Calculated properties

| Compound | Space group | System | Method | Remark | E_vac − E_CBM [eV] |
|---|---|---|---|---|---|
| FrRb2Br3 | P-3m1 | (10-10) surface, 17.1 Å film | DFT (r2SCAN) | - | 1.37 |
| Sr2Sn | Pnma | (001) surface, 20.0 Å film | SOGGA | - | 2.36 |
| LiRhS2(10-10) slab | P-3m1 | 12.4 Å film | SCAN | - | 5.05 |
| half-Heusler TiNiGe(110) slab | F-43m | 9.9 Å film | DFT (r2SCAN) | - | 4.15 |
| NaCaP(110) slab | F-43m | 14.2 Å film | optB88-vdW | - | 2.75 |
| MgS2 | Pa-3 | (001) surface, 12.1 Å film | DFT-PBEsol | - | 3.29 |
| SrCaNCl | R3m | (11-20) surface, 3.7 Å film | hybrid DFT (HSE06) | - | 1.39 |
| Bi2Sb2S3Se3 | Pmc21 | sheet, 1 layer | r2SCAN+D3(BJ) | doubtful | 4.53 |
| yttrium oxide (Y2O3) | - | (001) film, about 13 Å thick, with Gd for the outermost Y | HISS | - | 1.20 |
| Mg3Sn5O8 | Cmm2 | sheet, 1 layer | DFT (LDA) | doubtful | 2.76 |
| In2AlP3 | Cmc21 | (110) surface, 8.0 Å film | hybrid DFT (HSE06) | - | 3.46 |
| Mg2Cd3Se2Te3(100) slab | I-4m2 | 6.7 Å film | optPBE-vdW | - | 4.14 |
| Ba5Bi2O2(001) slab | C2/m | 15.5 Å film | hybrid DFT (HSE06) | - | 1.81 |
| YInSnBr6(11-20) slab | P312 | 7.4 Å film | hybrid DFT (HSE06) | - | 2.76 |
| Pb4SnS5(100) slab | I4/m | 13.9 Å film | DFT (LDA) | - | 4.36 |
| NaCuBrI | P3m1 | (11-20) surface, 10.8 Å film | DFT-PBEsol | - | 2.63 |
| CaC2-type barium peroxide(100) slab | - | 9.4 Å film | HSE12 | - | 1.25 |
| RbKSe5(010) slab | Cm | 12.6 Å film | r2SCAN+D3(BJ) | - | 3.44 |
| Mg2SeI2 | P-3m1 | sheet, 1 layer | HISS+SOC | - | 3.11 |
| vanadium oxydifluoride (VOF2) | Imm2 | sheet, 2 layers | BEEF-vdW | - | 6.13 |
| La2TaN3O(100) slab | Immm | 5.9 Å film | hybrid DFT (HSE06) | - | 1.80 |
| SrGaAlSe4(100) slab | P4/nbm | 3.8 Å film | DFT-PBEsol | - | 3.35 |
| Cs2ThH2S4 | P-1 | (110) surface, 6.5 Å film | DFT-PBEsol | - | 2.25 |
| CaNiO3(11-20) slab | R-3c | 10.6 Å film | hybrid DFT (HSE06) | - | 6.58 |
| ordered InTe0.5S0.5 | R3m | sheet, 2 layers | TASK | doubtful | 4.50 |
| GaAl2N3 | - | (010) film, about 14 Å thick ({110} on the underlying cubic axes) | hybrid DFT (HSE06) | - | 2.78 |
| SnTeS4 | Pmn2_1 | sheet, 4 layers | DFT (LDA) | doubtful | 5.28 |
| In4S3Se3 | C2 | (100) surface, 4.9 Å film | TM | - | 5.11 |
| silver selenide (Ag2Se) | Pnma | (010) face, 9.6 Å film | DFT-PBEsol | - | 4.62 |
| CuSnBiSe3(010) slab | P2_1/m | 8.1 Å film | DFT-PBEsol | - | 4.43 |
| Cu2HgSiSSe3(010) slab | Cm | 4.0 Å film | MS-PBEl | - | 4.03 |
| Ca2CdAsSb(100) slab | Cmc2_1 | 8.8 Å film | BLYP | - | 2.89 |